Calculated properties

Within anisotropic Eliashberg theory in r2SCAN, Dy₃CS₂ [#71] is found to have a superconducting temperature by anisotropic Eliashberg theory in r2SCAN, with any correction for spin-orbit coupling of 0.4 K.
Bi₃InS₆ [#11] was studied in optB86b-vdW, where its volume equals 25.5 Å³ per atom.
Within r2SCAN meta-GGA, Y₅Ge₄ [#64] is found to have a plasma energy in r2SCAN of 2.23 eV, a resistivity at 300 K of a square wire 8 nm wide in r2SCAN of 98.4 μΩ cm, a phonon-limited resistivity at 77 K by Ziman's formula in r2SCAN of 20.01 μΩ cm, a Drude lifetime of the electrons at 300 K in r2SCAN of 9.0 fs, a rise of the phonon-limited resistivity with temperature at 300 K in r2SCAN of 0.352 % per K and a ratio of the highest to the lowest resistivity by direction of 14.37.
K₂AsTe₃ [#14] was studied in r2SCAN+rVV10, where its shear modulus equals 7 GPa and its Young's modulus equals 17 GPa.